LaVGe3 (space group P6_3/mmc) was studied in r²SCAN, where its Curie Weiss temperature equals -418 K.
Hf2TiAgN (space group P4/mmm) was studied in r²SCAN, where its Curie Weiss temperature equals 19 K.
VS (space group P-6m2) was studied in r²SCAN (remark: The state that began with all its spins parallel has moments of quite other sizes, and lies 8.7 meV per spin above this order in r2SCAN, which is far less than in the model. So its spins don't follow the model, and none of these values can be relied on), where its Curie Weiss temperature equals 2.3 K.
Within r2SCAN+U, EuIrSiN (space group P4/nmm) is found to have a Curie Weiss temperature of 44 K.